First-principles data

Within ωB97M-V//r2SCAN+rVV10, benzaldehyde adsorbed on amorphous SiO$_{2}$ surface with an OH density of 4.1 nm⁻² (1.45 nm² supercell) (remark: not checked against measurements; one patch of a glass that a learned potential made; the slab has a lower form) is found to have a molecular adsorption energy (negative if bound) of -1.31 eV.